Calculations on an ordered monolayer of the phosphonic acid C6H6F9O3P (R-PO(OH)2 → RPO3H* + ½ H2, R = 1H,1H,2H,2H-perfluorohexyl) on adsorbate-free Au(111) surface (2.29 molecules/nm², 1 per cell) with r2SCAN+rVV10 on rev-vdW-DF2 geometries (remark: this kind of calculation missed its lab check; such changes were mostly too negative; without the herringbone reconstruction) yield a work-function modification Δϕ due to the coating of 0.76 eV.